DFT results

## ordered In0.5Ga0.5Se0.25Te0.75 (space group No. 156), neutral In on the Ga site (next to 1 In and 3 Se), 32-atom cell, from the pure elements
r2SCAN+D3(BJ) results
defect formation energy: -0.32 eV

## Sr2Au3CuGa4 (space group No. 21), neutral missing Au atom (4-fold site), 30-atom cell, from the pure elements
DFT (PBEsol) results
defect formation energy: 1.13 eV

## MgGa12 (space group No. 204), neutral B in an interstitial position, 52-atom cell, Mg-rich
DFT (PBEsol) results
remark: doubtful: the cell's symmetry or starting geometry may have kept it from a lower structure
defect formation energy: 1.80 eV

## Ti3Ag2 (space group No. 139), neutral missing Ti atom (next to 8 Ti), 25-atom cell, Ag-rich
mBEEF results
remark: doubtful: it includes the strain energy of another functional's geometry
defect formation energy: 1.75 eV

## La2ZrO5 (space group No. 63), neutral missing La atom, 32-atom cell, from the pure elements
DFT (PBEsol) results
defect formation energy: 11.78 eV

## MnAuCu6 (space group No. 187), neutral missing Cu atom (site 1 of 2), 24-atom cell, from the pure elements
DFT (r2SCAN) results
remark: not the ground state
defect formation energy: 0.90 eV

## ordered CoGa0.25Al0.75 (space group No. 47), neutral missing Co atom (next to 4 Al and 4 Ga), 32-atom cell, from the pure elements
AM05 results
remark: doubtful: it includes the strain energy of another functional's geometry
defect formation energy: 0.88 eV

## ordered Sn0.125Ge0.8125Si0.0625 (space group No. 156), neutral Si on the Ge site (site 12 of 13), 48-atom cell, from the pure elements
DFT (PBEsol) results
defect formation energy: 0.11 eV

## Ni9In2Sb (space group No. 123), neutral missing Ni atom (site 4 of 4), 48-atom cell, from the pure elements
DFT (r2SCAN) results
defect formation energy: 0.88 eV

## Ti2AlSn (space group No. 123), neutral missing Al atom, 32-atom cell, from the pure elements
PET-OMAD-S (machine-learned potential) results
defect formation energy: 1.72 eV

## Y2ZrPd9 (space group No. 123), neutral H in an interstitial position, 24-atom cell, from the pure elements
r2SCAN+SOC results
remark: doubtful: it includes the strain energy of another functional's geometry
defect formation energy: -0.17 eV

## ordered Ga0.375Al0.625As (space group No. 8), neutral Ga self-interstitial, 64-atom cell, from the pure elements
DFT (r2SCAN) results
remark: doubtful
defect formation energy: 3.23 eV